Simulation summary

bare TiN(100), tetrakis(dimethylamido)hafnium adsorbed on a full inhibitor layer of aniline (bound by aniline → C6H6N* + ½ H2; 4.5 per nm²), less one molecule per cell,, 1.78 nm² cell by transition-state theory on optB88-vdW//r2SCAN+rVV10 (remark: not checked against measurements; with estimated vibrations) -> log10 of the molecular desorption rate constant in s⁻¹ at 150 °C 9.8, log10 of the molecular desorption rate constant in s⁻¹ at 250 °C 11.6, log10 of the molecular desorption rate constant in s⁻¹ at 350 °C 12.8
clean molybdenum (110) surface, Mo(CO)6 adsorbed on a full inhibitor layer of acetylacetone (enol) (bound by Hacac → C5H7O2* + ½ H2; 3.3 per nm²), less one molecule per cell,, 1.54 nm² periodic slab model by transition-state theory on rev-vdW-DF2//r2SCAN+rVV10 (remark: not checked against measurements; with estimated vibrations) -> log10 of the molecular desorption rate constant in s⁻¹ at 150 °C 12.8
monoclinic ZrO₂(1̄11), hydroxylated (4.5 bridging OH per nm²), HfCl4 adsorbed on a full inhibitor layer of ethanol (bound by EtOH + OH* → C2H5O* + H2O; 4.5 per nm²), 1.33 nm² periodic slab model by transition-state theory on r2SCAN+rVV10 (remark: not checked against measurements; with estimated vibrations) -> log10 of the molecular desorption rate constant in s⁻¹ at 150 °C 12.5
clean ruthenium (0001) surface, bis(ethylcyclopentadienyl)ruthenium adsorbed on a full inhibitor layer of (dimethylamino)trimethylsilane (bound by SiMe3(NMe2) → SiC5H14N* + ½ H2; 1.9 per nm²), 1.57 nm² periodic slab model by transition-state theory on rev-vdW-DF2//r2SCAN+rVV10 (remark: not checked against measurements; with estimated vibrations) -> log10 of the molecular desorption rate constant in s⁻¹ at 150 °C 12.8